With r²SCAN+rVV10//rev-vdW-DF2, we obtain for the elementary step CH3C(CH)OH* + * → CH3C(CH)O* + H* on NiAl(100) with Al termination (remark: the same calculation in rev-vdW-DF2 missed its lab check) an E_TS − E_IS, with the adsorbed reactant as initial state of 0.31 eV.
With r²SCAN+rVV10//rev-vdW-DF2, we obtain for the reaction TiCpCl2* → TiCpCl* + Cl* on Si/Ti-terminated C54-TiSi2(131) (axes a < b < c) (remark: the same calculation in rev-vdW-DF2 missed its lab check) an E_TS − E_IS, with the adsorbed reactant as initial state of 0.60 eV.
Calculations on the reaction Rh(acac)(cod)* → Rh(cod)* + acac* on Rh(111) precovered with 11.4 Al per nm² (1.57 nm² cell, acac: acetylacetonate, cod: 1,5-cyclooctadiene) with r²SCAN+rVV10//rev-vdW-DF2 (remark: the same calculation in rev-vdW-DF2 missed its lab check on clean surfaces' barriers; a bond is so stretched that an adsorbate may be little more than its pieces; the layer has a lower arrangement that the search missed; the search may have missed a lower arrangement of the layer; the slab's lower magnetic state isn't used) yield an E_TS − E_IS, with the adsorbed reactant as initial state of 0.13 eV.
With RPBE//rev-vdW-DF2, we obtain for the reaction CHC(O)CCO* → CHC(C)O* + CO* on Ir(100) an E_TS − E_IS, with the adsorbed reactant as initial state of 0.41 eV.
Calculations on the dissociation of adsorbed H2O into adsorbed OH and H on Ru(10-15) with 1.8 preadsorbed ethylbenzene molecules per nm² (1.69 nm² cell, PhEt: ethylbenzene) with optB88-vdW//rev-vdW-DF2 (remark: the same calculation in rev-vdW-DF2 missed its lab check on clean surfaces' barriers) yield an E_TS − E_IS, with the adsorbed reactant as initial state of 0.67 eV and an E_TS − E(separately adsorbed products) of 1.54 eV.
Calculations on the reaction MoCp(CO)2(NO)* → Mo(cyclo[CCHCHCHCH])(CO)2(NO)* + H* on Mo(110) precovered with 11.4 O per nm² (in-plane cell area 1.75 nm²) with optB88-vdW//rev-vdW-DF2 (remark: the same calculation in rev-vdW-DF2 missed its lab check on clean surfaces' barriers; the layer rearranges into a higher form than its reference, and a lower one may exist; the layer has a lower arrangement that the search missed) yield an E_TS − E_IS, with the adsorbed reactant as initial state of 1.40 eV.
With r²SCAN+rVV10//rev-vdW-DF2, we obtain for dissociation of adsorbed SiHCl3 into SiHCl2* and Cl* on Si-terminated CoSi2(111) bearing 3.6 CO per nm² (in-plane cell area 1.12 nm²) (remark: the same calculation in rev-vdW-DF2 missed its lab check on clean surfaces' barriers) an E_TS − E_IS, with the adsorbed reactant as initial state of 1.54 eV, an E_TS − E(separately adsorbed products) of 1.97 eV, an apparent activation energy relative to the gas-phase reactant of 1.05 eV and a transition-state destabilisation relative to the clean surface, both energies referenced to the gas (positive = less stable) of 0.46 eV.